RPBE//rev-vdW-DF2 predicts that the reaction Rh(cod)(Cp)* → Rh(cyclo[CCHCHCHCH])(cod)* + H* on Rh(111) precovered with 10.2 H per nm² (1.57 nm² cell, cod: 1,5-cyclooctadiene) (remark: the barrier may be too high, as the path starts above the reactants' lowest state) has a ΔE$_{TS}$ relative to the clean surface (gas-phase reference for both) of 0.12 eV. RPBE//rev-vdW-DF2 predicts that the elementary step MoOBr$_{3}$* → MoOBr$_{2}$* + Br* on C-covered Mo(110) with 8.9 preadsorbed C atoms per nm² (surface cell area 1.12 nm²) (remark: the layer has a lower arrangement that the search missed; the surface itself rearranges; may include a further rebuilding of the surface; the clean surface was searched harder than the layer) has a ΔE$_{TS}$ relative to the clean surface (gas-phase reference for both) of 0.26 eV. r2SCAN+rVV10//rev-vdW-DF2 predicts that the reaction Ru(chd)(CO)3* → Ru(CO)3* + chd* on Ru(0001) precovered with 7.5 O per nm² (1.59 nm² cell, chd: 1,3-cyclohexadiene) (remark: the same calculation in rev-vdW-DF2 missed its lab check on clean surfaces' barriers; only an estimate, as no saddle converged; the clean surface's value is doubtful) has a ΔE$_{TS}$ relative to the clean surface (gas-phase reference for both) of 2.47 eV. r2SCAN+rVV10//rev-vdW-DF2 predicts that the reaction Si2H6* → 2 SiH3* on Si-terminated tetragonal MoSi2(112) precovered with 12.1 O per nm² (1.24 nm² cell) (remark: the same calculation in rev-vdW-DF2 missed its lab check on clean surfaces' barriers; the layer has a lower arrangement that the search missed; the surface itself rearranges; the layer rearranges into a lower form than its reference; may include a further rebuilding of the surface; only an estimate, as no saddle converged; it binds differently on the clean surface) has a ΔE$_{TS}$ relative to the clean surface (gas-phase reference for both) of 1.41 eV. optB88-vdW//rev-vdW-DF2 predicts that the reaction Cu(dmap)2* → Cu(dmap)* + dmap* on Al-terminated θ-CuAl2(001) precovered with 1.1 dmap per nm² (1.83 nm² cell, dmap: 1-dimethylamino-2-propoxide) (remark: the same calculation in rev-vdW-DF2 missed its lab check on clean surfaces' barriers; the surface itself rearranges; it binds differently on the clean surface) has a ΔE$_{TS}$ relative to the clean surface (gas-phase reference for both) of 0.28 eV. optB88-vdW//rev-vdW-DF2 gives the reaction Si3H8* + Cl* → SiH3SiH2SiH2* + HCl* on Si-terminated C54-TiSi2(111) precovered with 10.3 Cl per nm² (surface cell area 1.36 nm²) (remark: the same calculation in rev-vdW-DF2 missed its lab check on clean surfaces' barriers; the layer has a lower arrangement that the search missed; the barrier may be too high, as the path starts above the reactants' lowest state; the surface itself rearranges; may include a further rebuilding of the surface; it binds differently on the clean surface) a ΔE$_{TS}$ relative to the clean surface (gas-phase reference for both) of 2.32 eV. r2SCAN+rVV10//rev-vdW-DF2 predicts that C$_{2}$H$_{2}$* dissociation to 2 CH* on Ir(111) pre-covered with 23.3 B atoms/nm² (surface cell area 1.03 nm²) (remark: the same calculation in rev-vdW-DF2 missed its lab check on clean surfaces' barriers; the saddle has no imaginary mode on a rigid slab; the surface itself rearranges; the layer rearranges into a higher form than its reference, and a lower one may exist; the search may have missed a lower arrangement of the layer; the clean surface's value is doubtful) has a ΔE$_{TS}$ relative to the clean surface (gas-phase reference for both) of -0.06 eV.